Q: What does AMSET without the carriers' screening of phonons (r²SCAN's bands fitted to HSE06's, with spin-orbit coupling) give for LiCuIn2Se4 (space group I-4)?
A: The AMSET hole drift mobility at T = 900 K is 8 cm²/(V s), the (S²σ)_max for hole doping (AMSET, T = 900 K) is 15.6 μW/(cm K²), the AMSET-predicted Seebeck coefficient α at nh = 10¹⁹ cm⁻³ and T = 900 K is 510 μV/K, the dimensionless figure of merit at 900 K, optimized over hole concentration, for an assumed phonon thermal conductivity is 0.90, the hole mobility μh at 900 K along the second-highest-mobility axis (AMSET) is 8 cm²/(V s) and the hole POP scattering rate at 900 K (undoped crystal) is 205.9 per ps.

Q: What does AMSET without the carriers' screening of phonons (r²SCAN's bands fitted to HSE06's, with spin-orbit coupling) give for Ba3GaN3 (space group P6_3/m, #176)?
A: The AMSET hole drift mobility at T = 900 K is 2 cm²/(V s), the (S²σ)_max for hole doping (AMSET, T = 900 K) is 6.7 μW/(cm K²), the AMSET-predicted Seebeck coefficient α at nh = 10¹⁹ cm⁻³ and T = 900 K is 540 μV/K, the dimensionless figure of merit at 900 K, optimized over hole concentration, for an assumed phonon thermal conductivity is 0.48, the hole mobility μh at 900 K along the second-highest-mobility axis (AMSET) is 0.0 cm²/(V s) and the hole POP scattering rate at 900 K (undoped crystal) is 474.9 per ps.

Q: What does AMSET without the carriers' screening of phonons (r²SCAN's bands fitted to HSE06's, with spin-orbit coupling) give for Mg3ZnTe4 (space group P-43m, #215)?
A: The AMSET hole drift mobility at T = 900 K is 6 cm²/(V s), the (S²σ)_max for hole doping (AMSET, T = 900 K) is 11.7 μW/(cm K²), the AMSET-predicted Seebeck coefficient α at nh = 10¹⁹ cm⁻³ and T = 900 K is 489 μV/K, the dimensionless figure of merit at 900 K, optimized over hole concentration, for an assumed phonon thermal conductivity is 0.68, the hole mobility μh at 900 K along the second-highest-mobility axis (AMSET) is 6 cm²/(V s) and the hole POP scattering rate at 900 K (undoped crystal) is 273.4 per ps.

Task: estimate the AMSET without the carriers' screening of phonons (r²SCAN's bands fitted to HSE06's, with spin-orbit coupling) result for MgCdZn2Te4 (space group I-42m, #121).
Answer: AMSET hole drift mobility at T = 900 K 14 cm²/(V s), (S²σ)_max for hole doping (AMSET, T = 900 K) 14.8 μW/(cm K²), AMSET-predicted Seebeck coefficient α at nh = 10¹⁹ cm⁻³ and T = 900 K 442 μV/K, dimensionless figure of merit at 900 K, optimized over hole concentration, for an assumed phonon thermal conductivity 0.80, hole mobility μh at 900 K along the second-highest-mobility axis (AMSET) 14 cm²/(V s) and hole POP scattering rate at 900 K (undoped crystal) 172.4 per ps

Task: estimate the AMSET without the carriers' screening of phonons (r²SCAN's bands fitted to HSE06's, with spin-orbit coupling) result for Ca2P2Se6 (space group P21/c).
Answer: AMSET hole drift mobility at T = 900 K 1 cm²/(V s), (S²σ)_max for hole doping (AMSET, T = 900 K) 2.6 μW/(cm K²), AMSET-predicted Seebeck coefficient α at nh = 10¹⁹ cm⁻³ and T = 900 K 570 μV/K, dimensionless figure of merit at 900 K, optimized over hole concentration, for an assumed phonon thermal conductivity 0.22, hole mobility μh at 900 K along the second-highest-mobility axis (AMSET) 1 cm²/(V s) and hole POP scattering rate at 900 K (undoped crystal) 670.0 per ps

Q: What does AMSET without the carriers' screening of phonons (r²SCAN's bands fitted to HSE06's, with spin-orbit coupling) give for Ba5(BO3)3(CN) (space group C2221)?
A: The AMSET hole drift mobility at T = 900 K is 0.0 cm²/(V s), the (S²σ)_max for hole doping (AMSET, T = 900 K) is 0.2 μW/(cm K²), the AMSET-predicted Seebeck coefficient α at nh = 10¹⁹ cm⁻³ and T = 900 K is 556 μV/K, the dimensionless figure of merit at 900 K, optimized over hole concentration, for an assumed phonon thermal conductivity is 0.02, the hole mobility μh at 900 K along the second-highest-mobility axis (AMSET) is 0.0 cm²/(V s) and the hole POP scattering rate at 900 K (undoped crystal) is 2638.4 per ps.

Task: estimate the AMSET without the carriers' screening of phonons (r²SCAN's bands fitted to HSE06's, with spin-orbit coupling) result for Mg(OH)F (space group Pnma, #62).
Answer: AMSET hole drift mobility at T = 900 K 1 cm²/(V s), (S²σ)_max for hole doping (AMSET, T = 900 K) 1.8 μW/(cm K²), AMSET-predicted Seebeck coefficient α at nh = 10¹⁹ cm⁻³ and T = 900 K 549 μV/K, dimensionless figure of merit at 900 K, optimized over hole concentration, for an assumed phonon thermal conductivity 0.15, hole mobility μh at 900 K along the second-highest-mobility axis (AMSET) 0.0 cm²/(V s) and hole POP scattering rate at 900 K (undoped crystal) 1387.2 per ps

Q: What does AMSET without the carriers' screening of phonons (r²SCAN's bands fitted to HSE06's, with spin-orbit coupling) give for MgHgSi2P4 (space group I-4, #82)?
A: The AMSET hole drift mobility at T = 900 K is 8 cm²/(V s), the (S²σ)_max for hole doping (AMSET, T = 900 K) is 28.1 μW/(cm K²), the AMSET-predicted Seebeck coefficient α at nh = 10¹⁹ cm⁻³ and T = 900 K is 584 μV/K, the dimensionless figure of merit at 900 K, optimized over hole concentration, for an assumed phonon thermal conductivity is 1.55, the hole mobility μh at 900 K along the second-highest-mobility axis (AMSET) is 8 cm²/(V s) and the hole POP scattering rate at 900 K (undoped crystal) is 168.9 per ps.

Task: estimate the AMSET without the carriers' screening of phonons (r²SCAN's bands fitted to HSE06's, with spin-orbit coupling) result for BaCu2GeS4 (space group P3121).
Answer: AMSET hole drift mobility at T = 900 K 3 cm²/(V s), (S²σ)_max for hole doping (AMSET, T = 900 K) 4.6 μW/(cm K²), AMSET-predicted Seebeck coefficient α at nh = 10¹⁹ cm⁻³ and T = 900 K 483 μV/K, dimensionless figure of merit at 900 K, optimized over hole concentration, for an assumed phonon thermal conductivity 0.36, hole mobility μh at 900 K along the second-highest-mobility axis (AMSET) 4 cm²/(V s) and hole POP scattering rate at 900 K (undoped crystal) 270.3 per ps

Q: What does AMSET without the carriers' screening of phonons (r²SCAN's bands fitted to HSE06's, with spin-orbit coupling) give for BaIn2Sb4 (space group Pnma, #62) (temperature: 900, bands: hse06, carriers: holes, doping: 19)?
A: The AMSET hole drift mobility at T = 900 K is 16 cm²/(V s), the hole mobility μh at 900 K along the second-highest-mobility axis (AMSET) is 17 cm²/(V s), the polar optical phonon (POP) fraction of intrinsic hole scattering at 900 K is 98 %, the hole POP scattering rate at 900 K (undoped crystal) is 135.1 per ps, the μh (p = 10¹⁹ cm⁻³, 900 K, AMSET) is 15 cm²/(V s) and the hole conductivity σp from AMSET (10¹⁹ holes/cm³, 900 K) is 29 S/cm.

Q: What does AMSET without the carriers' screening of phonons (r²SCAN's bands fitted to HSE06's, with spin-orbit coupling) give for MgCd3Se4 (space group P-43m, #215)?
A: The AMSET hole drift mobility at T = 900 K is 5 cm²/(V s), the (S²σ)_max for hole doping (AMSET, T = 900 K) is 11.5 μW/(cm K²), the AMSET-predicted Seebeck coefficient α at nh = 10¹⁹ cm⁻³ and T = 900 K is 502 μV/K, the dimensionless figure of merit at 900 K, optimized over hole concentration, for an assumed phonon thermal conductivity is 0.63, the hole mobility μh at 900 K along the second-highest-mobility axis (AMSET) is 5 cm²/(V s) and the hole POP scattering rate at 900 K (undoped crystal) is 335.1 per ps.

Q: What does AMSET without the carriers' screening of phonons (r²SCAN's bands fitted to HSE06's, with spin-orbit coupling) give for Al2SnTe (space group I-42d, #122)?
A: The AMSET hole drift mobility at T = 900 K is 38 cm²/(V s), the (S²σ)_max for hole doping (AMSET, T = 900 K) is 37.8 μW/(cm K²), the AMSET-predicted Seebeck coefficient α at nh = 10¹⁹ cm⁻³ and T = 900 K is 463 μV/K, the dimensionless figure of merit at 900 K, optimized over hole concentration, for an assumed phonon thermal conductivity is 1.63, the hole mobility μh at 900 K along the second-highest-mobility axis (AMSET) is 37 cm²/(V s) and the hole POP scattering rate at 900 K (undoped crystal) is 58.1 per ps.

Task: estimate the AMSET without the carriers' screening of phonons (r²SCAN's bands fitted to HSE06's, with spin-orbit coupling) result for Ba3Sc(CO3)F7 (space group Cmcm).
Answer: AMSET hole drift mobility at T = 900 K 0.0 cm²/(V s), (S²σ)_max for hole doping (AMSET, T = 900 K) 0.0 μW/(cm K²), AMSET-predicted Seebeck coefficient α at nh = 10¹⁹ cm⁻³ and T = 900 K 661 μV/K, dimensionless figure of merit at 900 K, optimized over hole concentration, for an assumed phonon thermal conductivity 0.00, hole mobility μh at 900 K along the second-highest-mobility axis (AMSET) 0.0 cm²/(V s) and hole POP scattering rate at 900 K (undoped crystal) 4672.9 per ps

Task: estimate the AMSET without the carriers' screening of phonons (r²SCAN's bands fitted to HSE06's, with spin-orbit coupling) result for Mg3BN3 (space group P6_3cm, #185) (temperature: 900, bands: hse06, carriers: holes, doping: 19).
Answer: AMSET hole drift mobility at T = 900 K 1 cm²/(V s), hole mobility μh at 900 K along the second-highest-mobility axis (AMSET) 1 cm²/(V s), polar optical phonon (POP) fraction of intrinsic hole scattering at 900 K 94 %, hole POP scattering rate at 900 K (undoped crystal) 811.2 per ps, μh (p = 10¹⁹ cm⁻³, 900 K, AMSET) 1 cm²/(V s) and hole conductivity σp from AMSET (10¹⁹ holes/cm³, 900 K) 1 S/cm

Q: What does AMSET without the carriers' screening of phonons (r²SCAN's bands fitted to HSE06's, with spin-orbit coupling) give for ZrCuSiAs-type LaZnAsO?
A: The AMSET hole drift mobility at T = 900 K is 8 cm²/(V s), the (S²σ)_max for hole doping (AMSET, T = 900 K) is 15.1 μW/(cm K²), the AMSET-predicted Seebeck coefficient α at nh = 10¹⁹ cm⁻³ and T = 900 K is 460 μV/K, the dimensionless figure of merit at 900 K, optimized over hole concentration, for an assumed phonon thermal conductivity is 0.71, the hole mobility μh at 900 K along the second-highest-mobility axis (AMSET) is 11 cm²/(V s) and the hole POP scattering rate at 900 K (undoped crystal) is 331.2 per ps.

Task: estimate the AMSET without the carriers' screening of phonons (r²SCAN's bands fitted to HSE06's, with spin-orbit coupling) result for ZrOTe (space group P4/nmm).
Answer: AMSET hole drift mobility at T = 900 K 17 cm²/(V s), (S²σ)_max for hole doping (AMSET, T = 900 K) 32.7 μW/(cm K²), AMSET-predicted Seebeck coefficient α at nh = 10¹⁹ cm⁻³ and T = 900 K 448 μV/K, dimensionless figure of merit at 900 K, optimized over hole concentration, for an assumed phonon thermal conductivity 1.05, hole mobility μh at 900 K along the second-highest-mobility axis (AMSET) 22 cm²/(V s) and hole POP scattering rate at 900 K (undoped crystal) 166.6 per ps

Task: estimate the AMSET, without screening, in r²SCAN with spin-orbit coupling result for Sc4C3 (space group I-43d) (temperature: 900, carriers: holes, doping: 19).
Answer: AMSET hole drift mobility at T = 900 K 78 cm²/(V s), AMSET-predicted Seebeck coefficient α at nh = 10¹⁹ cm⁻³ and T = 900 K 339 μV/K and (S²σ)_max for hole doping (AMSET, T = 900 K) 29.1 μW/(cm K²)

Q: What does AMSET without the carriers' screening of phonons (r²SCAN's bands fitted to HSE06's, with spin-orbit coupling) give for Rb2ZnSnTe4 (space group I-42m, #121)?
A: The AMSET hole drift mobility at T = 900 K is 5 cm²/(V s), the (S²σ)_max for hole doping (AMSET, T = 900 K) is 9.2 μW/(cm K²), the AMSET-predicted Seebeck coefficient α at nh = 10¹⁹ cm⁻³ and T = 900 K is 490 μV/K, the dimensionless figure of merit at 900 K, optimized over hole concentration, for an assumed phonon thermal conductivity is 0.62, the hole mobility μh at 900 K along the second-highest-mobility axis (AMSET) is 5 cm²/(V s) and the hole POP scattering rate at 900 K (undoped crystal) is 309.5 per ps.

Q: What does AMSET without the carriers' screening of phonons (r²SCAN's bands fitted to HSE06's, with spin-orbit coupling) give for wurtzite MgSe?
A: The AMSET hole drift mobility at T = 900 K is 2 cm²/(V s), the (S²σ)_max for hole doping (AMSET, T = 900 K) is 6.7 μW/(cm K²), the AMSET-predicted Seebeck coefficient α at nh = 10¹⁹ cm⁻³ and T = 900 K is 532 μV/K, the dimensionless figure of merit at 900 K, optimized over hole concentration, for an assumed phonon thermal conductivity is 0.44, the hole mobility μh at 900 K along the second-highest-mobility axis (AMSET) is 2 cm²/(V s) and the hole POP scattering rate at 900 K (undoped crystal) is 433.1 per ps.

Q: What does AMSET without the carriers' screening of phonons (r²SCAN's bands fitted to HSE06's, with spin-orbit coupling) give for Bi3InSe6 (space group R3m, #160)?
A: The AMSET hole drift mobility at T = 900 K is 8 cm²/(V s), the (S²σ)_max for hole doping (AMSET, T = 900 K) is 5.9 μW/(cm K²), the AMSET-predicted Seebeck coefficient α at nh = 10¹⁹ cm⁻³ and T = 900 K is 92 μV/K, the dimensionless figure of merit at 900 K, optimized over hole concentration, for an assumed phonon thermal conductivity is 0.27, the hole mobility μh at 900 K along the second-highest-mobility axis (AMSET) is 10 cm²/(V s) and the hole POP scattering rate at 900 K (undoped crystal) is 251.3 per ps.

Task: estimate the AMSET without the carriers' screening of phonons (r²SCAN's bands fitted to HSE06's, with spin-orbit coupling) result for Zn4(P2S6)3 (space group C2/m, #12).
Answer: AMSET hole drift mobility at T = 900 K 1 cm²/(V s), (S²σ)_max for hole doping (AMSET, T = 900 K) 1.7 μW/(cm K²), AMSET-predicted Seebeck coefficient α at nh = 10¹⁹ cm⁻³ and T = 900 K 493 μV/K, dimensionless figure of merit at 900 K, optimized over hole concentration, for an assumed phonon thermal conductivity 0.15, hole mobility μh at 900 K along the second-highest-mobility axis (AMSET) 1 cm²/(V s) and hole POP scattering rate at 900 K (undoped crystal) 423.9 per ps

Task: estimate the AMSET without the carriers' screening of phonons (r²SCAN's bands fitted to HSE06's, with spin-orbit coupling) result for GeSiO3 (space group R-3, #148).
Answer: AMSET hole drift mobility at T = 900 K 8 cm²/(V s), (S²σ)_max for hole doping (AMSET, T = 900 K) 2.5 μW/(cm K²), AMSET-predicted Seebeck coefficient α at nh = 10¹⁹ cm⁻³ and T = 900 K 329 μV/K, dimensionless figure of merit at 900 K, optimized over hole concentration, for an assumed phonon thermal conductivity 0.19, hole mobility μh at 900 K along the second-highest-mobility axis (AMSET) 8 cm²/(V s) and hole POP scattering rate at 900 K (undoped crystal) 347.8 per ps

Task: estimate the AMSET without the carriers' screening of phonons (r²SCAN's bands fitted to HSE06's, with spin-orbit coupling) result for chalcopyrite-type ZnSnP2.
Answer: AMSET hole drift mobility at T = 900 K 54 cm²/(V s), (S²σ)_max for hole doping (AMSET, T = 900 K) 69.0 μW/(cm K²), AMSET-predicted Seebeck coefficient α at nh = 10¹⁹ cm⁻³ and T = 900 K 479 μV/K, dimensionless figure of merit at 900 K, optimized over hole concentration, for an assumed phonon thermal conductivity 2.14, hole mobility μh at 900 K along the second-highest-mobility axis (AMSET) 55 cm²/(V s) and hole POP scattering rate at 900 K (undoped crystal) 57.8 per ps

Q: What does AMSET without the carriers' screening of phonons (r²SCAN's bands fitted to HSE06's, with spin-orbit coupling) give for Mg2AsN3 (space group Cmc2_1, #36)?
A: The AMSET hole drift mobility at T = 900 K is 2 cm²/(V s), the (S²σ)_max for hole doping (AMSET, T = 900 K) is 7.4 μW/(cm K²), the AMSET-predicted Seebeck coefficient α at nh = 10¹⁹ cm⁻³ and T = 900 K is 567 μV/K, the dimensionless figure of merit at 900 K, optimized over hole concentration, for an assumed phonon thermal conductivity is 0.54, the hole mobility μh at 900 K along the second-highest-mobility axis (AMSET) is 1 cm²/(V s) and the hole POP scattering rate at 900 K (undoped crystal) is 391.7 per ps.